* LiCaN(011) (space group Pnma), against: water: r2SCAN semilocal ionisation energy 2.62 eV, semilocal electron affinity 0.71 eV